Calculated properties

We ran r2SCAN+rVV10 on Sr2AlO3H (space group I4mm, no. 107) and found that its electron band mass is 1.49 m_0. We ran HISS on Cs2NiF5 (space group P4/mmm, no. 123) (remark: doubtful) and found that its electron band mass is 7.71 m_0. We ran r2SCAN meta-GGA on KTaSe2 (space group P-6m2, no. 187) and found that its electron band mass is 0.58 m_0. When lithium selenogallate (space group I-42d, no. 122) is calculated with r2SCAN meta-GGA, the electron band mass is 0.28 m_0. When Ba2SrTl3S3Cl3 (space group Cm, no. 8) is calculated with r2SCAN+rVV10, the electron band mass is 0.37 m_0. We ran vdW-DF3-opt2 on KAlS2 (space group C2) and found that its electron band mass is 0.36 m_0. We ran r2SCAN meta-GGA on Cd5SSeTe3 (space group R3m, no. 160) and found that its electron band mass is 0.10 m_0. When ScCu3In2O6 (space group P-3m1) is calculated with AK13, the electron band mass is 0.58 m_0. We ran DFT (PBEsol) on Ag4C2S3O3 (space group Pm, no. 6) and found that its electron band mass is 0.87 m_0. We ran BEEF-vdW on Rb3K3Hg3Te2Se (space group Imm2) (remark: doubtful) and found that its electron band mass is 0.43 m_0. We ran r2SCAN+D4 on Ga4BAs5 (space group R3m, no. 160) (remark: doubtful: the gap is so narrow that the bands may be inverted) and found that its electron band mass is 0.09 m_0. We ran TASK on NaCaCO3F (space group P-6m2, no. 187) and found that its electron band mass is 1.51 m_0. We ran BLYP on Li2TaBiO6 (space group R3, no. 146) and found that its electron band mass is 0.75 m_0. When CsSiO6I (space group P312, no. 149) is calculated with DFT (PBEsol), the electron band mass is 0.64 m_0. We ran r2SCAN+D3(BJ)+SOC on In2Al2SbAs3 (space group Cm, no. 8) and found that its electron band mass is 0.08 m_0. When Na2SrSbF (space group P4/mmm, no. 123) is calculated with DFT (PBEsol), the electron band mass is 0.20 m_0. When BeZnGe2N4 (space group I-4, no. 82) is calculated with BEEF-vdW, the electron band mass is 0.24 m_0. We ran DFT (PBEsol) on Mg3O2Se (space group Immm, no. 71) and found that its electron band mass is 0.22 m_0. When SnPb4SeTe4 (space group C2/m, no. 12) is calculated with DFT (PBEsol) (remark: doubtful: the gap is so narrow that the bands may be inverted), the electron band mass is 0.11 m_0. We ran HSE06 hybrid DFT on Ba2PtSe (space group P4/mmm, no. 123) (remark: doubtful) and found that its electron band mass is 0.26 m_0. When TiSnS4 (space group P3m1, no. 156) is calculated with HLE16 (remark: doubtful), the electron band mass is 0.49 m_0. When Ba2Ca2As2O (space group I4/mmm, no. 139) is calculated with HSE06 hybrid DFT, the electron band mass is 0.24 m_0. When In2Al3AsP4 (space group R3m, no. 160) is calculated with HISS, the electron band mass is 0.34 m_0. When Ba2Sb2O2Te3 (space group C2/m, no. 12) is calculated with DFT (PBEsol) (remark: doubtful), the electron band mass is 0.23 m_0. When HfRuAl2 (space group F-43m, no. 216) is calculated with r2SCAN meta-GGA (remark: doubtful: the gap is so narrow that the bands may be inverted), the electron band mass is 0.29 m_0. When SrMg2Zr3N6 (space group C2/m, no. 12) is calculated with mTASK (remark: doubtful), the electron band mass is 0.37 m_0. When magnesium antimonate (space group P-31m, no. 162) is calculated with MS-PBEl, the electron band mass is 0.31 m_0. We ran r2SCAN meta-GGA on Na4OBrI (space group I4mm, no. 107) and found that its electron band mass is 0.32 m_0. When NaAlS2 (space group I-4m2, no. 119) is calculated with revTPSS, the electron band mass is 0.27 m_0. We ran r2SCAN meta-GGA on Mg2AgGaTe4 (space group I-42m, no. 121) and found that its electron band mass is 0.17 m_0. When barium fluorogermanate (space group R-3, no. 148) is calculated with DFT (PBEsol), the electron band mass is 0.65 m_0. We ran DFT-LDA on BaSrZnF6 (space group Imm2) and found that its electron band mass is 0.53 m_0.